Simulation summary

Within r2SCAN+rVV10, TlPbInBr6 in P-31c, no. 163 is found to have a Tl 6s PDOS per atom integrated over occupied states of 2.0, a VBM-referenced center of mass of the occupied Tl 6s partial DOS of -3.41 eV, a Tl 6p PDOS per atom integrated over occupied states of 0.8, a Pb 6s PDOS per atom integrated over occupied states of 2.0, a VBM-referenced center of mass of the occupied Pb 6s partial DOS of -6.51 eV and a Pb 6p PDOS per atom integrated over occupied states of 1.3.